Computed values

DFT-r2SCAN run on wurtzite GaN (space group No. 186), Li_i-B_Ga complex, charge +1, Cs symmetry, local vibrational mode: the highest of 9 finished: angle of the motion from the c axis (for the defect's B) = 71 degrees
DFT-r2SCAN run on corundum (Al2O3), C_Al-C_Al complex, charge +4, Ci symmetry, local vibrational mode: the 3rd highest of 6, shared by the defect's C and C finished: angle of the motion from the c axis (for the other of the defect's two C) = 89 degrees